Calculated properties

At the MACE-MPA-0 (machine-learned potential) level, Fe3S8Ta3 (R-3m) shows an average volume per atom of 17.9 Å^3/atom.